First-principles data

Ru(PhEt)(chd) adsorbed on Ru(10-11), PhEt: ethylbenzene, chd: 1,3-cyclohexadiene | optB88-vdW//rev-vdW-DF2 (remark: the same calculation in rev-vdW-DF2 missed its lab check on binding energies) | ΔG of adsorption at 200 °C and a pressure of 10 Pa, harmonic adsorbate model: -0.73 eV | ΔG of adsorption at 300 °C and a pressure of 10 Pa, harmonic adsorbate model: -0.43 eV | ΔG of adsorption at 400 °C and a pressure of 10 Pa, harmonic adsorbate model: -0.14 eV
CO2 adsorbed on the Mo/N-terminated (001) surface of β-Mo2N | r2SCAN+rVV10//rev-vdW-DF2 (remark: the same calculation in rev-vdW-DF2 missed its lab check on binding energies) | ΔG of adsorption at 200 °C and a pressure of 10 Pa, harmonic adsorbate model: -1.01 eV | ΔG of adsorption at 300 °C and a pressure of 10 Pa, harmonic adsorbate model: -0.76 eV | ΔG of adsorption at 400 °C and a pressure of 10 Pa, harmonic adsorbate model: -0.51 eV
HCN adsorbed on the Al-terminated RuAl(100) surface | rev-vdW-DF2 (remark: this method missed its lab check on binding energies) | ΔG of adsorption at 200 °C and a pressure of 10 Pa, harmonic adsorbate model: -0.26 eV | ΔG of adsorption at 300 °C and a pressure of 10 Pa, harmonic adsorbate model: 0.01 eV | ΔG of adsorption at 400 °C and a pressure of 10 Pa, harmonic adsorbate model: 0.27 eV
SiH3N(CH3)2 on the Si-terminated C49-TiSi2(021) surface (a < c < b) | rev-vdW-DF2 (remark: this method missed its lab check on binding energies; the surface itself rearranges) | ΔG of adsorption at 200 °C and a pressure of 10 Pa, harmonic adsorbate model: 0.17 eV | ΔG of adsorption at 300 °C and a pressure of 10 Pa, harmonic adsorbate model: 0.47 eV | ΔG of adsorption at 400 °C and a pressure of 10 Pa, harmonic adsorbate model: 0.77 eV